Simulation summary

Q: What does r2SCAN give for ordered WS<sub>1.5</sub>Se<sub>0.5</sub> (P3m1)?
A: The calculated largest E<sub>g</sub> near the Fermi energy is 1.012 eV and the calculated occupied-unoccupied gap is 1.012 eV.

Q: What does r2SCAN+SOC give for Pt<sub>Pd</sub><sup>×</sup> in Sc<sub>4</sub>RhPt<sub>2</sub>Pd (R-3m) (32-atom cell)?
A: The density of states N(E) averaged over approximately E<sub>F</sub> ± 0.4 eV is 0.558 states/eV per atom.